First-principles data

formula, symmetry, case, functional, remark, result
Mo-Ni compound MoNi₃, #194, -, r²SCAN, -, a-axis lattice constant 5.031 Å; unit cell dimension c 4.236 Å; mass density 9.732 g/cc; average nearest-neighbor distance 2.513 Å; mean interatomic distance between molybdenum and its 12 nearest neighbouring atoms 2.542 Å
Po2Bi2S, -, "sheet, two layers, parallel, Po over Po", rev-vdW-DF2, -, electron affinity χ 4.57 eV
Y4Ru2Zn2BC, Pmma, 2 + 2 superlattice, PBEsol, -, mean atomic volume 19.0 Å3/atom
ordered AgZnIn₀.₅Ga₀.₅, #6, -, HSE06, -, calculated VBM–CBM gap 0.00 eV
zirconium tantalum vanadium nitride Zr₂TaVN₂, #99, -, LDA, -, average DOS within approximately ±0.4 eV of the Fermi level 0.478 states/eV per atom
Ti2Ni, I4/mmm, -, LDA, -, average DOS within approximately ±0.4 eV of the Fermi level 0.902 states/eV per atom
CoRu2Sb, P4/mmm, -, HSE06, not the ground state, calculated VBM–CBM gap 0.00 eV
NbSeS, R3m, 1 + 1 superlattice, HSE06+D3(BJ), -, average DOS within approximately ±0.4 eV of the Fermi level 0.600 states/eV per atom; Hill-averaged shear modulus GH 40.46 GPa; modulus of elasticity (Hill average) 99.79 GPa; elastic stiffness c11 192.3 GPa; elastic stiffness c12 60.49 GPa; elastic stiffness c13 9.25 GPa